DFT results

Y3Bi4O8Cl5 in P4mm
functional: r2SCAN+rVV10, averaged at 300 K
mean hole mass: 1.22 mₑ

TlBiO3 in R-3
functional: HSE
theoretical least direct gap: 2.18 eV

NiPd3Zn in P4/nmm
functional: r²SCAN
remark: the magnetic order is undecided
lead of parallel spins over the best other order: 0.0 meV per magnetic atom

Cu3SnI6 in P312
functional: r2SCAN+rVV10
theoretical band gap: 0.00 eV

Lu4GaS8 in F-43m
functional: GGA-PBE
formation energy: -1.55 eV/atom

Na6PbO5 in I4mm
functional: HSE
theoretical band gap: 2.67 eV

YAl(HF2)3F3 in R3
functional: r²SCAN
density: 2.87 g/cm³
cohesive energy: 4.65 eV/atom

KNbWO6 in P4_1
functional: r²SCAN
formation energy: -2.59 eV/atom

CuZr3S6 in P-31m, non-spin-polarized
functional: r2SCAN+rVV10
formation energy: -1.58 eV/atom

K2Hg2NiSe4 in C2/m
functional: r2SCAN+rVV10
net magnetic moment: 0.00 μB/atom

NaCa3Ag2As3 in Amm2
functional: GGA-PBE
density: 4.76 g/cm³
energy above competing phases: -1 meV/atom
cohesive energy: 3.13 eV/atom
states at Fermi level: 0.002 per eV per atom

NaSbS2 in Pnma
functional: GGA-PBE
net magnetic moment: 0.00 μB/atom